Computed values

Within r2SCAN+rVV10, TiTe2 (space group P63mc, No. 186) (remark: metallic, and in good metals electrons carry most of the heat) is found to have a bulk-to-shear modulus ratio of 1.77, a speed of sound (longitudinal) of 2.92 km s⁻¹, a transverse elastic wave velocity vt of 1.66 km s⁻¹, an average acoustic velocity of 1.84 km s⁻¹, a Debye temperature (ΘD) of 181 K and a minimum phonon thermal conductivity of 0.38 W m⁻¹ K⁻¹.
Zn3Ba4Si (space group Pmm2, No. 25) was studied in r²SCAN, where its elastic stiffness C44 equals 11.2 GPa, its elastic stiffness C55 equals 6.4 GPa and its elastic stiffness C66 equals 10.9 GPa.
AlSc5 (space group Cm, No. 8) was studied in r²SCAN, where its formation energy equals -0.1 eV/atom.
UAuKSe3 (space group Cmcm, No. 63) was studied in r2SCAN+rVV10, where its atomic volume equals 27 Å³ per atom.
SnAuV6 (space group Amm2, No. 38) was studied in r²SCAN, where its number of 3d electrons per vanadium atom in filled states equals 4.0, its normalized first moment of the occupied V 3d projected density of states about EF equals -1.65 eV, its number of 5d electrons per gold atom in filled states equals 9.5, its normalized first moment of the occupied Au 5d projected density of states about EF equals -5.39 eV, its number of 5s electrons per tin atom in filled states equals 1.4 and its normalized first moment of the occupied Sn 5s projected density of states about EF equals -8.60 eV.
Within r²SCAN, Pt6NiTa (space group Fmmm, No. 69) is found to have a number of 5d electrons per tantalum atom in filled states of 3.8, a normalized first moment of the occupied Ta 5d projected density of states about EF of -3.75 eV, a number of 3d electrons per nickel atom in filled states of 8.8, a normalized first moment of the occupied Ni 3d projected density of states about EF of -1.87 eV, a number of 5d electrons per platinum atom in filled states of 8.9 and a normalized first moment of the occupied Pt 5d projected density of states about EF of -3.62 eV.
AlNi9B8 (space group Cmcm, No. 63) was studied in r²SCAN, where its worst-axis ρ0λ equals 23.7 ×10⁻¹⁶ Ω m².
K2NiPt3O6 (space group R-3m) was studied in r2SCAN+U, where its magnetic moment equals 0.3 Bohr magnetons per atom.
Within r²SCAN, VMnAl (space group I4mm) (remark: metallic, and in good metals electrons carry most of the heat) is found to have a bulk-to-shear modulus ratio of 1.13, a speed of sound (longitudinal) of 6.52 km s⁻¹, a transverse elastic wave velocity vt of 4.15 km s⁻¹, an average acoustic velocity of 4.57 km s⁻¹, a Debye temperature (ΘD) of 565 K and a minimum phonon thermal conductivity of 1.4 W m⁻¹ K⁻¹.
Within r2SCAN+rVV10, UKRbS4 (space group Cmcm, No. 63) is found to have a zz component of the Rb electric-field-gradient tensor in its principal axis system of -0.96 ×10²¹ V/m², a quadrupole asymmetry parameter for rubidium of 0.15, a Rb quadrupolar coupling constant CQ (absolute value) of 3.11 MHz, a Rb NQR frequency ν_NQR (highest line) of 1.56 MHz, a zz component of the K electric-field-gradient tensor in its principal axis system of -0.39 ×10²¹ V/m² and a quadrupole asymmetry parameter for potassium of 0.12.
NiLuCsO3 (space group Cmcm, No. 63) was studied in r2SCAN+U, where its Lu quadrupolar coupling constant CQ (absolute value) equals 1613 MHz, its Lu NQR frequency ν_NQR (highest line) equals 325 MHz, its zz component of the Ni electric-field-gradient tensor in its principal axis system equals -15.2 ×10²¹ V/m², its quadrupole asymmetry parameter for nickel equals 0.21, its Ni quadrupolar coupling constant CQ (absolute value) equals 59.4 MHz and its Ni NQR frequency ν_NQR (highest line) equals 29.9 MHz.
Y4PNSe2 (space group P2/m, No. 10) was studied in r²SCAN, where its imaginary part of the interband dielectric function at 0.5 eV equals 22, its imaginary part of the interband dielectric function at 0.75 eV equals 15, its imaginary part of the interband dielectric function at 1 eV equals 7.3, its imaginary part of the interband dielectric function at 1.25 eV equals 7.0, its imaginary part of the interband dielectric function at 1.5 eV equals 6.6 and its imaginary part of the interband dielectric function at 2 eV equals 3.2.
Cr3NiPt12 (space group P4/mmm) was studied in r²SCAN, where its number of 3d electrons per chromium atom in filled states equals 4.9, its normalized first moment of the occupied Cr 3d projected density of states about EF equals -2.24 eV, its number of 3d electrons per nickel atom in filled states equals 8.7, its normalized first moment of the occupied Ni 3d projected density of states about EF equals -1.97 eV, its number of 5d electrons per platinum atom in filled states equals 8.9 and its normalized first moment of the occupied Pt 5d projected density of states about EF equals -3.67 eV.
Within r2SCAN + SOC, NaY(SO4)2 (space group P21/m) is found to have a spin splitting of the valence band of 0.00 meV, a valence-band linear Rashba/Dresselhaus spin-splitting coefficient of 0.00 eV Å, a CB spin splitting of 0.00 meV and a spin-splitting parameter α of the conduction band of 0.00 eV Å.
Sc3MoMn8 (space group P1) was studied in r²SCAN, where its elastic stiffness C45 equals 1.9 GPa, its elastic stiffness C46 equals -0.5 GPa and its elastic stiffness C56 equals 2.9 GPa.
Ni9SiSb2 (space group P4/mmm, No. 123) was studied in r²SCAN, where its absorption cross section per particle volume (C_abs/V) for a small sphere immersed in water, 400 to 700 nm equals 20 μm²/μm³ and its absorption cross section per particle volume (C_abs/V) for a small sphere immersed in water, 700 to 1350 nm equals 3.0 μm²/μm³.
Within r²SCAN, GaZr2Mg (space group P4/mmm, No. 123) is found to have a zz component of the Mg electric-field-gradient tensor in its principal axis system of -1.36 ×10²¹ V/m², a quadrupole asymmetry parameter for magnesium of 0.00, a Mg quadrupolar coupling constant CQ (absolute value) of 6.56 MHz, a Mg NQR frequency ν_NQR (highest line) of 1.97 MHz, a zz component of the Zr electric-field-gradient tensor in its principal axis system of 3.83 ×10²¹ V/m² and a quadrupole asymmetry parameter for zirconium of 0.36.
Within r²SCAN, GaCu3 (space group Pm-3m, No. 221) is found to have an imaginary part of the interband dielectric function at 3 eV of 6.3 and an imaginary part of the interband dielectric function at 5 eV of 6.7.
IrCo4Hf (space group F-43m, No. 216) was studied in r²SCAN, where its orbital-resolved DOS at EF for Hf 5d (eV⁻¹ per Hf atom) equals 0.68, its orbital-resolved DOS at EF for Co 3d (eV⁻¹ per Co atom) equals 0.70 and its orbital-resolved DOS at EF for Ir 5d (eV⁻¹ per Ir atom) equals 0.39.
Within r2SCAN+rVV10, Sr2ZnBiP (space group Cmc21) is found to have a shear modulus of elasticity of 25.2 GPa, an E of 63.0 GPa, a lateral contraction ratio ν of 0.25, a density of 5.56 g/cc, a bulk modulus under hydrostatic loading of 41.4 GPa and a universal anisotropy index A^U of 0.57.
B4C (space group P1, No. 1) was studied in r²SCAN, where its bulk modulus under hydrostatic loading equals 222 GPa. Experimentally, B4C (R-3m) has a bulk modulus of 253.7 GPa (298 K).
In4RhY (space group Cmcm, No. 63) was studied in r²SCAN, where its worst-axis ρ0λ equals 30.0 ×10⁻¹⁶ Ω m².
Within r²SCAN, Zr10Ge7 (space group P-31m, No. 162) is found to have an elastic stiffness C11 of 254 GPa, an elastic stiffness C12 of 81.6 GPa, an elastic stiffness C13 of 69.2 GPa, an elastic stiffness C33 of 225 GPa, an elastic stiffness C44 of 69.1 GPa and an elastic stiffness C15 of 14.5 GPa.
Within r²SCAN, InAg2F6 (space group P21/c, No. 14) is found to have a zz component of the Ag electric-field-gradient tensor in its principal axis system of -9.98 ×10²¹ V/m², a quadrupole asymmetry parameter for silver of 0.54, a zz component of the In electric-field-gradient tensor in its principal axis system of -6.33 ×10²¹ V/m², a quadrupole asymmetry parameter for indium of 0.75, an In quadrupolar coupling constant CQ (absolute value) of 118 MHz and an In NQR frequency ν_NQR (highest line) of 18.8 MHz.
Ni2YSb2 (space group P4/nmm, No. 129) was studied in r²SCAN, where its absorption cross section per particle volume (C_abs/V) for a small sphere immersed in water, 400 to 700 nm equals 18 μm²/μm³ and its absorption cross section per particle volume (C_abs/V) for a small sphere immersed in water, 700 to 1350 nm equals 6.8 μm²/μm³.
YbFrI3 (space group Cmcm, No. 63) was studied in r2SCAN+rVV10, where its zz component of the Fr electric-field-gradient tensor in its principal axis system equals 13.1 ×10²¹ V/m², its quadrupole asymmetry parameter for francium equals 0.17, its zz component of the Yb electric-field-gradient tensor in its principal axis system equals 2.26 ×10²¹ V/m² and its quadrupole asymmetry parameter for ytterbium equals 0.70.
Within r²SCAN, Mn2Ti3 (space group P4/mmm, No. 123) is found to have a mean ε2 over 800–2500 nm (interband only, no Drude term) of 38.
Within r²SCAN, NiFeHf4 (space group I422, No. 97) is found to have an elastic stiffness C11 of 155 GPa, an elastic stiffness C12 of 139 GPa, an elastic stiffness C13 of 86.2 GPa, an elastic stiffness C33 of 200 GPa, an elastic stiffness C44 of 35.0 GPa and an elastic stiffness C66 of 40.6 GPa.
Within r²SCAN, Zr2Co2Au (space group P4/mbm) is found to have a free-carrier plasma energy without interband screening of 3.15 eV, a smallest principal value of unscreened ħω_p of 2.95 eV, a lowest-energy plasmon of 13.92 eV, a total solar absorptance of an opaque surface of 44 %, a visible light transmittance of a 10 nm film of 18 % and an energy width ΔE of the hyperbolic window of 0.00 eV.
Hf6C3ON2 (space group C2/m, No. 12) was studied in r²SCAN, where its total DOS at the Fermi energy calculated with SOC equals 0.22 per eV per atom and its atomisation energy per atom including spin-orbit effects equals 7.62 eV/atom.
Within r²SCAN, Ni2KP2 (space group C2/m, No. 12) is found to have a computed bandgap of 0.0 eV.
C7H10N2O5 (space group P21) was studied in r2SCAN + SOC, where its spin splitting of the valence band equals 0.00 meV and its CB spin splitting equals 0.00 meV.